| formula | case | theory | cell length c [Å] | volumetric mass density [g/cm^3] | mean NN distance [Å] | d_min(Te–first shell) [Å] | longest Te–X distance (X = first-shell neighbor) [Å] | strain along the (11-20) plane normal [%] | measured |
|---|---|---|---|---|---|---|---|---|---|
| Chevrel-phase Mo3Te4 | +0.8% biaxial strain in the (11-20) plane | r2SCAN | 11.99 | 7.107 | 2.715 | 2.739 | 2.910 | -0.822 | unstrained Mo3Te4 (R-3): a = 10.2, c = 11.65 Å |